Calculated properties

Task: estimate the PBEsol result for CdMnSe$_2$ (C2/m, No. 12) ((010) biaxial strain, ε = +0.5%).
Answer: longest distance from Se to its first shell of neighbours 2.841 Å and strain normal to the (010) plane -0.536 %

Task: estimate the PBEsol result for cadmium selenite (Pnma, No. 62).
Answer: longest distance from Se to its first shell of neighbours 1.740 Å

Q: What does PBEsol give for MnNiSSe (Pmc21)?
A: The longest distance from Se to its first shell of neighbours is 2.470 Å.

Q: What does r2SCAN give for PbMg$_5$S$_3$Se$_3$ (Cm, No. 8) (under 8 GPa)?
A: The longest distance from Se to its first shell of neighbours is 2.710 Å and the change in volume is -16.77 %.

Task: estimate the r2SCAN+rVV10 result for α-GeSe (Pnma) (+1.5% uniaxial strain along [001]).
Answer: longest distance from Se to its first shell of neighbours 2.558 Å and mean transverse strain -0.359 %

Task: estimate the r2SCAN result for BiP$_3$Se$_2$Te$_4$ (Imm2, No. 44) (under 6 GPa).
Answer: longest distance from Se to its first shell of neighbours 3.119 Å and change in volume -10.15 %

Task: estimate the r2SCAN+rVV10 result for W2Mo2Se7Te (Cm) (+0.75% biaxial strain in the (100) plane).
Answer: longest distance from Se to its first shell of neighbours 2.547 Å and strain normal to the (100) plane -0.333 %

Task: estimate the rev-vdW-DF2 result for Ga$_4$TeSe$_2$S (Cm, No. 8) ((001) biaxial strain, ε = +2.4%).
Answer: longest distance from Se to its first shell of neighbours 2.483 Å and strain normal to the (001) plane -1.476 %

Q: What does rev-vdW-DF2 give for SnGeSe2 (Cmc21) (+0.8% biaxial strain in the (100) plane)?
A: The longest distance from Se to its first shell of neighbours is 3.390 Å.

Task: estimate the r2SCAN result for Pb$_2$SeTe (Pm, No. 6) ((010) biaxial strain, ε = +3%).
Answer: longest distance from Se to its first shell of neighbours 3.572 Å and strain normal to the (010) plane -1.915 %

Q: What does PBEsol give for In$_6$Se$_7$ (P2$_1$/m, No. 11) (under 1 GPa)?
A: The longest distance from Se to its first shell of neighbours is 3.074 Å and the change in volume is -2.310 %.

Task: estimate the PBEsol result for Ga$_6$Se$_7$ (P2$_1$/m, No. 11) ((001) biaxial strain, ε = +0.5%).
Answer: longest distance from Se to its first shell of neighbours 2.773 Å and strain normal to the (001) plane -0.507 %